{"formula": "tetragonal Ti₂NdCsO₆", "sg": "P4/mmm", "xc": "PBE", "remark": "doubtful", "theoretical band gap [eV]": 0.73}
{"formula": "VHfS₂Se₂", "case": "2D slab", "xc": "RPBE", "theoretical band gap [eV]": 0.00}
{"formula": "orthorhombic Hg₂Zn₂S₃Se", "sg": "Pmm2", "case": "uniaxially strained by +0.8% along [100]", "xc": "PBE+D3(BJ)", "theoretical band gap [eV]": 0.27}
{"formula": "orthorhombic In₆P₅As", "sg": "C222", "xc": "HSE06@PBE", "theoretical band gap [eV]": 1.16}
{"formula": "tetragonal TiZrSn₂O₆", "sg": "P4/mmm", "xc": "PBE", "theoretical band gap [eV]": 1.55}
{"formula": "hexagonal AlYO₃", "case": "+4.5% equibiaxial strain in (112̄0)", "xc": "GW (G0W0 from PBE)", "theoretical band gap [eV]": 5.03}
{"formula": "SnHf3O4H6", "sg": "Fm-3m", "case": "at 12 GPa", "xc": "PBE0@PBE", "theoretical band gap [eV]": 2.52}
{"formula": "tetragonal ZrO₂", "case": "+1.5% equibiaxial strain in (001)", "measured": "unstrained ZrO2 (tetragonal, P42/nmc): band gap 5.8 eV", "xc": "PBE0@PBE", "theoretical band gap [eV]": 6.48}